Simulation summary

Q: What does DFT (LDA) give for MoRe3 (space group P63/mmc)?
A: The electronic density of states near the Fermi level (within about 0.2 eV) is 1.047 states/eV per atom.

Q: What does DFT-PBEsol give for cubic Ag2O (space group Pn-3m) (+1.5% uniaxial strain along [110], other dimensions held)?
A: The lowest zone-centre optic mode frequency (negative when imaginary) is 43.71 cm^-1.

Q: What does PBE+D3(BJ) give for MoSeTe (space group P-6m2) (remark: doubtful)?
A: The conduction-band effective mass is 0.47 mₑ.

Task: estimate the SevenNet-0 (machine-learned potential) result for Br<sub>6</sub>CsGe<sub>2</sub>Rb (space group P4/mmm).
Answer: lowest zone-centre optic mode frequency (negative when imaginary) -105.0 cm^-1

Task: estimate the AM05 result for O<sub>8</sub>ReSb<sub>2</sub>Ta (space group I-4).
Answer: electronic density of states near the Fermi level (within about 0.4 eV) 0.335 states/eV per atom and largest atomic spin magnetic moment 0.000 Bohr magnetons

Task: estimate the DFT (r2SCAN) result for CrMoN<sub>2</sub> (space group Pmm2).
Answer: electronic density of states near the Fermi level (within about 0.2 eV) 0.643 states/eV per atom and average electron speed at the Fermi level 3.476 10⁵ m/s

Task: estimate the PET-MAD-S 1.6 (machine-learned potential) result for Ge<sub>2</sub>N<sub>8</sub>Si<sub>3</sub>Sn (space group Pm) (-1.2% equibiaxial strain in (010)).
Answer: strain energy E<sub>s</sub> 4.234 meV/atom and mean in-plane stress σ<sub>∥</sub> (positive = tensile) -4.774 GPa

Q: What does SevenNet-0 (machine-learned potential) give for ordered Mg<sub>0.2</sub>Zn<sub>0.8</sub>O (space group R3m)?
A: The incompressibility is 126 GPa.